a-InGaZnO4, O atom (bonded to 3 In and 1 Ga; 3.35 Å from the defect) at an O vacancy holding one H (charge +1; as H on metal; the missing O was bonded to 3 In and 1 Zn; nearest metals Zn at 1.8 Å, In at 2.1 Å, In at 2.4 Å, In at 2.5 Å and Ga at 3.6 Å); LAK on r2SCAN geometries (remark: such values missed their lab check; a learned potential made the glass); NQCC C_Q for ¹⁷O: 1.80 MHz